B₃P₂Sb [#44], at 2 GPa by r²SCAN -> computed E_g 0.7 eV
Ba₂CN₂BrI [#8] by MACE-MPA-0+D3(BJ) (machine-learned potential) (remark: without LO-TO splitting) -> highest-frequency Γ mode without LO–TO splitting 2022 cm⁻¹
Mg2Ge2As3P [C2] by LDA -> cell volume per atom 24 Å³ per atom
Ta₃NbW₂C₃ [#156] by WC -> DOS near E_F (about ±0.2 eV) 0.356 states/eV per atom